Compound	Space group	Case	Theory	Energy of formation [eV per atom]
Na2Co5O10	C2/m	-	r²SCAN+U	-1.26
Sc8Ru3Rh3Si2	Pm-3m	-	r2SCAN	-0.80
Na4HgZnIn2	P-4m2	no spin	r2SCAN	-0.16
W6Co6Si	R-3m	-	r2SCAN	-0.06
cubic antiperovskite Ca3PN	-	-	PBE	-1.03
AgCuI2	P-4m2	-	r²SCAN+rVV10	-0.20
Hg2OBr	C2/c	-	r²SCAN+rVV10	-0.47
SrCrSb	Pnma	-	r2SCAN	-0.67